{"compound": "gaseous AsHBr", "system": "name: bromohydridoarsenic", "method": "binary-encounter-Bethe (BEB) theory on G0W0 levels//ωB97X-D3(BJ)", "remark": "not checked against measurements", "total ionisation cross section σ_ion for 70 eV electrons [Å²]": 8.94, "total ionisation cross section σ_ion for 100 eV electrons [Å²]": 8.20, "total ionisation cross section σ_ion for 200 eV electrons [Å²]": 5.98, "total ionisation cross section σ_ion for 500 eV electrons [Å²]": 3.28, "total ionisation cross section σ_ion for 1000 eV electrons [Å²]": 1.93}